DFT results

| compound | space group | method | remark | γ_surf [J m-2] |
|---|---|---|---|---|
| CaNbO₃(012) surface | #62 | r2SCAN+rVV10 | perhaps lowered by a distortion | 1.5 |